[r2SCAN, with a whole hole] NaCl-type CSc, element: C, hole: whole: first inflection of the C K edge with a whole hole = 280.3 eV, first peak of the C K edge with a whole hole = 280.7 eV, cross-section at the first peak of the C K edge with a whole hole = 1.340 Mb, tallest peak of the C K edge with a whole hole = 294.5 eV